DFT results

Q: What does HSE06 give for the (11-20) surface of Nb4InC2Bi (space group P-6m2) (4.9 Å film)?
A: The work function Φ is 3.92 eV.

Q: What does r²SCAN give for scheelite GdVO4?
A: The theoretical band gap is 3.20 eV.

Task: estimate the r2SCAN+D3(BJ)-ATM result for the (010) surface of CdSnAsSb (space group Cc) (9.0 Å film).
Answer: VBM depth below vacuum 5.00 eV

Task: estimate the PBEsol result for v(Mn)^{×} in tetragonal VMnIr2 (space group P4/mmm) (32-atom supercell).
Answer: DOS within ~0.4 eV of EF 0.878 states/eV per atom, spin polarization near EF -22.65 %, total spin magnetic moment of the cell 10.12 μB and max. atomic spin moment ms 2.102 μB